Calculated properties

C1 Si1 [P6_3mc], V_C defect at the basal 90° Shockley partial dislocation with C core, 4H polytype, Burgers vector 1/3⟨1-100⟩, line along ⟨11-20⟩, glide plane (0001), core structure: glide set, with the single-period reconstruction, one defect per 12.3 Å of line; DFT-r2SCAN (remark: not checked against measurements); charge transition level ε(+2/+1) in the bulk, relative to the VBM: 1.23 eV; charge transition level ε(+1/0) in the bulk, relative to the VBM: 1.44 eV; charge transition level ε(0/-1) in the bulk, relative to the VBM: 2.24 eV; charge transition level ε(-1/-2) in the bulk, relative to the VBM: 2.36 eV